DFT results

DFT (r2SCAN) run on ordered GaTe0.5S0.5, two-dimensional (2D) nanosheet finished: E_mix (reference: GaS and GaTe sheets of the same type) = 33.55 meV atom⁻¹
PBE+D3 run on Ga3Te2S, two-dimensional (2D) nanosheet (remark: doubtful: it includes the strain energy of another functional's geometry) finished: E_mix (reference: GaS and GaTe sheets of the same type) = 11.81 meV atom⁻¹